## Zr3Y5N8 (#166), Ne interstitial
r2SCAN results
binding energy of one added Ne atom: -5.24 eV
volume that one added Ne atom takes up: 11.6 Å³
change of the cell's net moment with one Ne atom added: 0.00 μB

## ferroelectric orthorhombic HfO2, Ne interstitial
r2SCAN results
binding energy of one added Ne atom: -3.47 eV
volume that one added Ne atom takes up: 8.3 Å³
change of the cell's net moment with one Ne atom added: 0.00 μB